At the rev-vdW-DF2 level, the band of the torsion of OH bonded to Si (mixed with the Si-O stretch of OH bonded to Hf and Si; one mode per cell) at the reacting site after the step O-HfCl2(OH)* + H2O → O-HfCl(OH)2* + HCl (earlier: HfCl4 binds at O-H and loses Cl as HCl, then H2O replaces the grafted group's Cl with OH, releasing HCl) on α-cristobalite SiO2(101) with 4.9 single silanols per nm² (1.6 nm² cell) (remark: such values missed their lab check in r2SCAN+rVV10; the product may have lower forms) shows a harmonic frequency of 836 1/cm.